Calculated properties

r2SCAN+rVV10 gives PdPt3Ag in C2/c, no. 15 a density of states within about 0.2 eV of the Fermi energy of 1.359 states/eV per atom.
SCAN+rVV10 gives HfPt2Ga in P63/mmc, no. 194 a density of states within about 0.2 eV of the Fermi energy of 0.358 states/eV per atom.